Computed values

Measurements on Fe (bcc, Im-3m) find a bulk modulus of 168.3 GPa. With PBEsol, we obtain for hcp iron (No. 194) a K0 of 325 GPa. With PBEsol, we obtain for Ga3Al3P4Sb2 (No. 156) a K0 of 69 GPa. With r2SCAN, we obtain for TaRuFeIn (No. 216) a K0 of 228 GPa. With HSE06, we obtain for LaAuCdAs2 (P3m1) a K0 of 49 GPa. Calculations on Co2LiSi (No. 225) (on the lattice of Co2FeSi) with PBEsol yield a K0 of 132 GPa. With PET-MAD-S 1.6 (machine-learned potential), we obtain for Sn2Pb2SeTe3 (No. 12) a K0 of 40 GPa. Calculations on Ba2PbS3 (P-3m1) with SevenNet-0 (machine-learned potential) yield a K0 of 44 GPa. Calculations on Sc3Au4 (No. 139) with PBEsol yield a K0 of 110 GPa. With SevenNet-l3i5 (machine-learned potential), we obtain for Nb5Cu (P4/mmm) a K0 of 171 GPa. With SevenNet-0 (machine-learned potential), we obtain for NbNi4 (No. 87) a K0 of 213 GPa. Calculations on Cd3Be2Te5 (R3m) with SevenNet-l3i5 (machine-learned potential) yield a K0 of 39 GPa. With SevenNet-l3i5 (machine-learned potential), we obtain for BaPbCoGe2 (I4mm) a K0 of 61 GPa. Calculations on LaCuF6 (No. 166) with SevenNet-l3i5+D3(BJ) (machine-learned potential) yield a K0 of 102 GPa. With SevenNet-0 (machine-learned potential), we obtain for Y2NiAl4Ge2 (No. 139) a K0 of 80 GPa. Calculations on Cu2Ga2S3Te (No. 5) with PBEsol yield a K0 of 77 GPa. Calculations on Sr2Ni3ZnGe4 (No. 115) with r2SCAN yield a K0 of 90 GPa.